Calculated properties

According to GGA-PBEsol, NiCu$_2$Al$_2$(010) (Cm, monoclinic) (5.3 Å film) (remark: doubtful) has an electronic DOS in a window of about ±0.2 eV centered on the Fermi energy of 0.400 states/eV per atom.

At the HSE06 level, the (001) surface of CaPtGa2 (Cmcm) (10.4 Å film) shows an electronic DOS in a window of about ±0.2 eV centered on the Fermi energy of 0.364 states/eV per atom.

At the GGA-PBEsol level, Ti$_8$Ir$_2$Ga(110) (C2/m, monoclinic) (8.2 Å film) shows an electronic DOS in a window of about ±0.2 eV centered on the Fermi energy of 1.165 states/eV per atom.

At the MS0 level, Ti$_4$MoIr$_5$ (P4/mmm, tetragonal) shows an electronic DOS in a window of about ±0.2 eV centered on the Fermi energy of 0.722 states/eV per atom.

At the r²SCAN level, B2 BeCu shows an electronic DOS in a window of about ±0.2 eV centered on the Fermi energy of 0.233 states/eV per atom and an average v$_F$ of 11.75 10⁵ m/s.

At the MS-B86bl level, Sr$_2$PtAl(11$\bar{2}$0) (R3m, rhombohedral) (6.5 Å film) shows an electronic DOS in a window of about ±0.2 eV centered on the Fermi energy of 0.846 states/eV per atom.

At the HSE06 level, Ba$_2$YS$_3$(11$\bar{2}$0) (P$\bar{3}$m1, trigonal) (12.5 Å film) shows an electronic DOS in a window of about ±0.2 eV centered on the Fermi energy of 0.376 states/eV per atom.

According to GGA-PBEsol, the (100) surface of TaPd3 (Pmmn) (11.3 Å film) has an electronic DOS in a window of about ±0.2 eV centered on the Fermi energy of 0.529 states/eV per atom.

At the HSE12s level, a (001) surface slab of ZrTi$_3$Nb$_3$ (about 15 Å thick (on the ordered crystal's own axes), with Sc for the outermost Zr) shows an electronic DOS in a window of about ±0.2 eV centered on the Fermi energy of 1.074 states/eV per atom.

According to LDA, TiCoPtGa (I$\bar{4}$m2, tetragonal) has an electronic DOS in a window of about ±0.2 eV centered on the Fermi energy of 0.547 states/eV per atom and an average v$_F$ of 2.039 10⁵ m/s.

According to GGA-PBEsol, Ta$_4$Ir (I4/m, tetragonal) has an electronic DOS in a window of about ±0.2 eV centered on the Fermi energy of 0.587 states/eV per atom.

According to r²SCAN, LaY$_2$Ni$_4$Zn$_2$(010) (C2/m, monoclinic) (8.2 Å film) has an electronic DOS in a window of about ±0.2 eV centered on the Fermi energy of 0.825 states/eV per atom.

According to r2SCAN+SOC, La$_5$AgIn$_4$ (P4/mmm, tetragonal) has an electronic DOS in a window of about ±0.2 eV centered on the Fermi energy of 0.767 states/eV per atom.

According to GGA-PBEsol, the (100) surface of Au5Ag2Al (Pbam) (5.6 Å film) has an electronic DOS in a window of about ±0.2 eV centered on the Fermi energy of 0.378 states/eV per atom.

According to MVS, the (11-20) surface of Al2PAs (P-6m2) (7.3 Å film) has an electronic DOS in a window of about ±0.2 eV centered on the Fermi energy of 0.153 states/eV per atom.

At the r²SCAN level, Y5P4S (I4/m) shows an electronic DOS in a window of about ±0.2 eV centered on the Fermi energy of 0.174 states/eV per atom.

At the HSE06 level, a (100) surface slab of BaAuNiSn$_2$ (about 9 Å thick (on the ordered crystal's own axes), with Ge for the outermost Sn) shows an electronic DOS in a window of about ±0.2 eV centered on the Fermi energy of 0.503 states/eV per atom.

At the r2SCAN+SOC level, the (100) surface of YTaAl (P4/nmm) (4.1 Å film) shows an electronic DOS in a window of about ±0.2 eV centered on the Fermi energy of 0.870 states/eV per atom.

At the GGA-PBEsol level, MgScZr(110) (I4mm, tetragonal) (11.3 Å film) shows an electronic DOS in a window of about ±0.2 eV centered on the Fermi energy of 1.201 states/eV per atom.

At the r²SCAN level, Zr$_2$PtSi$_2$(100) (Immm, orthorhombic) (3.8 Å film) (remark: doubtful) shows an electronic DOS in a window of about ±0.2 eV centered on the Fermi energy of 0.926 states/eV per atom.

According to HSE06, YZrCo$_2$(110) (P4/mmm, tetragonal) (4.5 Å film) (remark: doubtful) has an electronic DOS in a window of about ±0.2 eV centered on the Fermi energy of 0.417 states/eV per atom.

According to TM, YZrN$_2$ (P4/mmm, tetragonal) has an electronic DOS in a window of about ±0.2 eV centered on the Fermi energy of 0.233 states/eV per atom and an average v$_F$ of 8.638 10⁵ m/s.

At the BEEF-vdW level, Fe$_2$CoPt(100) (I$\bar{4}$m2, tetragonal) (5.4 Å film) shows an electronic DOS in a window of about ±0.2 eV centered on the Fermi energy of 1.091 states/eV per atom, a spin polarization ratio near the Fermi energy of -69.08 % and a highest spin magnetic moment among all atomic sites of 2.959 Bohr magnetons.

At the HSE06 level, FePtPdNi (R3m) shows an electronic DOS in a window of about ±0.2 eV centered on the Fermi energy of 0.390 states/eV per atom, a spin polarization ratio near the Fermi energy of -38.99 % and a highest spin magnetic moment among all atomic sites of 3.399 Bohr magnetons.

At the GGA-PBEsol level, LaPtGa$_3$(100) (I4mm, tetragonal) (10.8 Å film) shows an electronic DOS in a window of about ±0.2 eV centered on the Fermi energy of 0.590 states/eV per atom.

According to r2SCAN+SOC, La$_2$PtGa(100) (P2$_1$/m, monoclinic) (17.1 Å film) has an electronic DOS in a window of about ±0.2 eV centered on the Fermi energy of 0.858 states/eV per atom.

According to r²SCAN, LaCuIn$_3$ (I4mm, tetragonal) has an electronic DOS in a window of about ±0.2 eV centered on the Fermi energy of 0.309 states/eV per atom.

At the SG4 level, La$_2$IrAg(11$\bar{2}$0) (R$\bar{3}$m, rhombohedral) (4.2 Å film) shows an electronic DOS in a window of about ±0.2 eV centered on the Fermi energy of 0.680 states/eV per atom.

According to GGA-PBEsol, Ta$_4$GeSi(101) (P4/mcc, tetragonal) (7.9 Å film) has an electronic DOS in a window of about ±0.2 eV centered on the Fermi energy of 0.822 states/eV per atom.

At the r²SCAN level, Y$_3$PdAl$_5$ (P$\bar{6}$2m, hexagonal) shows an electronic DOS in a window of about ±0.2 eV centered on the Fermi energy of 0.291 states/eV per atom.

At the r2SCAN+D3(BJ) level, TiSnTaS$_6$ (Cm, monoclinic) shows an electronic DOS in a window of about ±0.2 eV centered on the Fermi energy of 0.286 states/eV per atom.

According to GGA-PBEsol, the (100) surface of PtAu3In2 (C2/m) (12.7 Å film) has an electronic DOS in a window of about ±0.2 eV centered on the Fermi energy of 0.313 states/eV per atom.